At the TASK on r2SCAN geometries level, heavily doped InSb (F-43m) with 3.12% substitution of Sb by Se ([Se] = 4.5×10²⁰ cm⁻³) (ordered neutral dopants, r2SCAN+rVV10 lattice parameters of the pristine host, spin-orbit coupling neglected) (remark: the same calculation in HSE06 missed its lab check; the sampled k-points may miss some valleys) shows an absorption-edge blueshift for the pristine host with as many added electrons and a uniform compensating background of 1.076 eV, an electron optical mass in the jellium-doped pure host at equal carrier density of 0.191 m₀ and an unscreened plasma frequency of the undoped host with the same number of electrons in a jellium background of 1.80 eV.